First-principles data

When γ-Sn3N4 (gap: HSE06, wavelength: 193, period: 100, width: 30, height: 200) is calculated with r2SCAN+rVV10 with the gap of HSE06, with independent particles, the n_film(193 nm) is 2.87 and the film extinction coefficient at 193 nm is 0.97. When CuV2O6 in P-1 (gap: G0W0, wavelength: 193, period: 100, width: 30, height: 150) is calculated with r2SCAN+U with the gap of VASP's G0W0 from r2SCAN, with independent particles, the n_film(193 nm) is 2.14 and the film extinction coefficient at 193 nm is 1.67.